{"compound": "FeCo₂Pt₅Ni₂(110) slab", "space_group": "P4/mmm", "system": "7.6 Å thick film", "method": "DFT-r2SCAN", "density of states within about 0.2 eV of the Fermi level [states/eV per atom]": 0.897, "spin polarisation near the Fermi level [%]": -57.23, "largest spin moment on one atom [μB]": 3.436}
{"compound": "Sc₃NiAl₃Si₂(101̄0) slab", "space_group": "P6̄2m", "system": "22.7 Å thick film", "method": "HISS", "density of states within about 0.2 eV of the Fermi level [states/eV per atom]": 0.286}